KLiSO4 (P63) | r²SCAN | specific heat at constant volume at 298 K: 0.833 J g⁻¹ K⁻¹
MgZnO2 (P3m1), holes | r2SCAN with spin–orbit coupling | Seebeck coefficient at 600 K and a carrier concentration of 1e+18 cm⁻³: 829 μV/K | Seebeck coefficient at 600 K and a carrier concentration of 1e+19 cm⁻³: 631 μV/K | Seebeck coefficient at 600 K and a carrier concentration of 1e+20 cm⁻³: 433 μV/K | Seebeck coefficient at 600 K and a carrier concentration of 1e+21 cm⁻³: 244 μV/K
Cu3TaSe3S (R3m), holes | HSE06 with spin–orbit coupling | Seebeck coefficient at 900 K and a carrier concentration of 1e+18 cm⁻³: 703 μV/K | Seebeck coefficient at 900 K and a carrier concentration of 1e+19 cm⁻³: 506 μV/K | Seebeck coefficient at 900 K and a carrier concentration of 1e+20 cm⁻³: 315 μV/K | Seebeck coefficient at 900 K and a carrier concentration of 1e+21 cm⁻³: 149 μV/K
Al(SO4)(OH) (C2/c), holes | HSE06 with spin–orbit coupling | Seebeck coefficient at 900 K and a carrier concentration of 1e+18 cm⁻³: 814 μV/K | Seebeck coefficient at 900 K and a carrier concentration of 1e+19 cm⁻³: 615 μV/K | Seebeck coefficient at 900 K and a carrier concentration of 1e+20 cm⁻³: 417 μV/K | Seebeck coefficient at 900 K and a carrier concentration of 1e+21 cm⁻³: 219 μV/K